Task: estimate the DFT (PBE) result for Ge<sub>2</sub>CO<sub>6</sub> (C222) (under 5 GPa).
Answer: length of lattice vector a 4.918 Å, b-axis length 8.506 Å, c-axis lattice parameter 5.527 Å, ρ 3.638 g/cm3, nearest-neighbor distance averaged over all atoms 1.541 Å and d<sub>min</sub>(C–first shell) 1.381 Å

Task: estimate the DFT-LDA result for BaZnVO4 (I4mm) (at 2.5 GPa).
Answer: length of lattice vector a 3.755 Å, c-axis lattice parameter 13.01 Å, ρ 5.749 g/cm3, nearest-neighbor distance averaged over all atoms 1.997 Å, d<sub>min</sub>(Zn–first shell) 2.222 Å and longest Zn bond length in the first coordination shell 2.222 Å

Task: estimate the DFT (PBEsol) result for MoAg (Cmmm) (-0.8% (001) biaxial strain).
Answer: length of lattice vector a 3.691 Å, b-axis length 3.714 Å, c-axis lattice parameter 4.540 Å, ρ 10.88 g/cm3, nearest-neighbor distance averaged over all atoms 2.618 Å and d<sub>min</sub>(Ag–first shell) 2.618 Å

Q: What does DFT (PBE) give for Co2RuPtSi8 (Pmm2)?
A: The length of lattice vector a is 3.835 Å, the b-axis length is 5.678 Å, the c-axis lattice parameter is 7.852 Å, the ρ is 6.203 g/cm3 and the nearest-neighbor distance averaged over all atoms is 2.344 Å.